compound	symmetry	case	theory	remark	surface energy σ [J m-2]
LiGaSi<sub>2</sub>O<sub>6</sub> clinopyroxene	C2/c, No. 15	(001) surface, 5.0 Å film	DFT (r2SCAN)	-	1.50
PtPd<sub>2</sub>Ag<sub>6</sub>	C2/m, No. 12	(100) surface, 12.7 Å film	hybrid DFT (HSE06)	doubtful: it includes the strain energy of another functional's geometry	1.11
Ta2Mo2C3	C2/m	(010) surface, 4.6 Å film	DFT-PBEsol	-	3.41
ullmannite-type IrBiTe	-	(001) surface, 13.0 Å film	PET-MAD-S 1.6 (machine-learned potential)	-	0.98
CaRuRhAs<sub>2</sub>	I-4m2, No. 119	(100) surface, 4.1 Å film	DFT-PBEsol	-	1.39
RbVBr<sub>3</sub>	P6<sub>3</sub>/mmc, No. 194	(10-10) surface, 6.3 Å film	SevenNet-0 (machine-learned potential)	-	0.04
Co<sub>2</sub>Pt	C2/m, No. 12	(100) surface, 11.6 Å film	DFT-PBEsol	-	2.59
ScZr<sub>2</sub>Bi	Cmcm, No. 63	(001) surface, 8.5 Å film	hybrid DFT (HSE06)	doubtful: it includes the strain energy of another functional's geometry	1.43
Sr<sub>2</sub>Pd<sub>2</sub>Ag	P4/mbm, No. 127	(100) surface, 14.8 Å film	TM	doubtful: it includes the strain energy of another functional's geometry	0.92
LuPtSn	P-62m, No. 189	(10-10) surface, 6.4 Å film	DFT-PBEsol	-	1.49
KBiSe<sub>2</sub>	R3m, No. 160	(11-20) surface, 8.4 Å film	BLYP	doubtful: it includes the strain energy of another functional's geometry	0.18
Ti<sub>6</sub>AuGa<sub>5</sub>	Immm, No. 71	(001) surface, 11.8 Å film	DFT-PBEsol	-	1.70
Pd<sub>3</sub>CuZn	Cmcm, No. 63	(001) surface, 8.1 Å film	r2SCAN+SOC	-	1.61
Mg<sub>4</sub>Pt<sub>2</sub>GaGe	P-6m2, No. 187	(11-20) surface, 8.7 Å film	DFT (r2SCAN)	-	1.15
MnCo5Ga4	P4/mmm	(110) surface, 8.0 Å film	hybrid DFT (HSE06)	doubtful: it includes the strain energy of another functional's geometry	0.97
LiFeO<sub>3</sub>	Pnna, No. 52	(100) surface, 7.1 Å film	PET-OMat-S (machine-learned potential)	not the ground state	0.82